r²SCAN predicts that Si on Mo's site in a stack of amorphous Al2O3 between Mo(110) electrodes (at interface 1 in the electrode's terminating plane, bound to 3 Al + 10 Mo, defect density 8.9×10¹³ per cm²) (remark: one site in one model) has a distance from the Si atom to its nearest bonded neighbour, Mo of 2.64 angstrom and a QTAIM atomic charge of Si of -0.83 e.